Computed values

Formula, Symmetry, Method, Result
CeNi, "Cmcm, #63", r2SCAN meta-GGA, net magnetic moment μ 0.45 μ_B/atom
BiScO4, "P2/c, #13", r2SCAN+rVV10, "r2SCAN-BTE κl ∥ a at room temperature 11.87 W m⁻¹ K⁻¹; κph(300 K) parallel to b from the Peierls–Boltzmann equation at the r²SCAN level 10.23 W m⁻¹ K⁻¹; κph ∥ c (300 K, BTE, r2SCAN) 12.56 W m⁻¹ K⁻¹; Λ at κ_cum/κL = 0.5 (r2SCAN phonon BTE, 300 K) 81.6 nm; direction-averaged phonon thermal conductivity of the isotopically pure crystal at room temperature from the Boltzmann transport equation with r2SCAN 11.56 W m⁻¹ K⁻¹; 4-phonon to total scattering rate ratio for heat-carrying modes (phonon BTE, r2SCAN, 300 K) 3.0 %"